Within r2SCAN, BiNa₂O₆Ru (R-3, no. 148) is found to have a net magnetization of 0.00 Bohr magnetons per atom.

Within r2SCAN, Be₂Nb (P6₃/mmc, no. 194) is found to have a net magnetization of 0.00 Bohr magnetons per atom.

Within r2SCAN, BiCaPt₄ (F-43m, no. 216) is found to have a net magnetization of 0.00 Bohr magnetons per atom.

ordered Cs₀.₂Rb₀.₈I (Pmma, no. 51) was studied in r2SCAN, where its net magnetization equals 0.00 Bohr magnetons per atom.

Within r2SCAN+U, Mn₇O₁₂Pr (Im-3, no. 204) (remark: 4f moments left out) is found to have a net magnetization of 1.40 Bohr magnetons per atom.

Within r2SCAN, AcAlO₃ (Pm-3m, no. 221) is found to have a net magnetization of 0.00 Bohr magnetons per atom.

Li4CrO2F3 (P21/m) was studied in r2SCAN+rVV10, where its net magnetization equals 0.00 Bohr magnetons per atom.

Within r2SCAN, SrPtAl (Pnma) is found to have a net magnetization of 0.00 Bohr magnetons per atom.

CoReSi (Cmcm, no. 63) was studied in r2SCAN, where its net magnetization equals 0.00 Bohr magnetons per atom.

AgI (F-43m, no. 216) was studied in HSEsol, where its net magnetization equals 0.00 Bohr magnetons per atom.

Within r2SCAN, F₆HgPd (R-3, no. 148) is found to have a net magnetization of 0.00 Bohr magnetons per atom.

Within r2SCAN, GaGdMoO₆ (P2₁, no. 4) is found to have a net magnetization of 0.00 Bohr magnetons per atom.

FeV2O7 (C2/c) was studied in r2SCAN+U, where its net magnetization equals 0.00 Bohr magnetons per atom.

Within r2SCAN, full-Heusler GeMnPd₂ is found to have a net magnetization of 1.08 Bohr magnetons per atom. As measured, it has a saturation moment per atom of 0.8 μB (L2_1, additional phase present).

Within r2SCAN, Ba₅GaIr₅ (Amm2, no. 38) is found to have a net magnetization of 0.00 Bohr magnetons per atom.

Within PBE, BaPd (Pm-3m) is found to have a net magnetization of 0.00 Bohr magnetons per atom.